Compound & Symmetry & Theory & Result \\
\hline
Li6I5Br & No. 12 & r2SCAN+rVV10 shifted to the HSE06 gap & long-wavelength index of refraction 1.99; optical permittivity ε_opt 3.97; index of refraction at 589 nm 2.05; long-wavelength birefringence 0.001; double refraction for 589 nm light 0.001; Abbe coefficient 26 \\
KCmSiS4 & No. 4 & r2SCAN+rVV10 shifted to the HSE06 gap & refractive index n for 589 nm light polarised almost normal to the a–b plane 2.21; refractive index along the b axis at 589 nm 2.26; real part of the refractive index at 589 nm with the electric field 5° off the a axis 2.32 \\
YRuIn & No. 11 & r²SCAN & Drude plasma frequency 2.71 eV; square root of the mean-square Fermi velocity 3.03 ×10⁵ m/s; product of resistivity and mean free path 22.1 ×10⁻¹⁶ Ω m²; lowest plasma frequency ωp 2.35 eV; maximum plasma frequency 3.06 eV; figure of merit ρλ along the optimal transport axis 17.1 ×10⁻¹⁶ Ω m² \\
UAm6O12 & No. 148 & r²SCAN & computed Eg (insulating spin channel) 4.38 eV \\